When the ligand transfer F* + Sn(acac)2 → acac* + SnF(acac), which hands acac to a top Al atom (originally bonded to 2 O and 2 F) on fluorine-passivated α-Al₂O₃(0001) with 10.2 fluorine atoms per nm² (1.37 nm² supercell) is calculated with HSE06-D3(BJ)//r2SCAN+rVV10 (remark: r2SCAN+rVV10 missed its lab check on barriers; a lower path may exist; a more strongly bound state lies off this path; the saddle covers only part of the step; the saddle may be that of another motion; the starting site has a lower form), the overall barrier (largest rise from any state to a later one, desorption included) is 0.97 eV.

When the etch step (*O)SiF3 + HF(g) + MeOH(g) → *OH + CH3OH(g) + SiF4(g) (HF breaking the last Si-O back bond, with MeOH as the proton's relay; once the site has reacted with 2 HF) on amorphous SiO₂ with a surface OH concentration of 4.1 × 10¹⁴ cm⁻² (initial coordination shell of the reacting Si: 3 F at 1.56, 1.57 and 1.57 Å plus 1 O at 1.60 Å, scissile bond 1.60 Å, supercell area 1.45 nm²) is calculated with HSE06-D3(BJ)//r2SCAN+rVV10 (remark: r2SCAN+rVV10 missed its lab check on barriers; a better way to the gas may need less; a higher saddle may lie on the way; a lower path may exist; one patch of a glass that a learned potential made; one site of one small amorphous model; the saddle covers only a later part of the step; the surface is metastable, as it has a lower form), the overall barrier (largest rise from any state to a later one, desorption included) is 1.41 eV.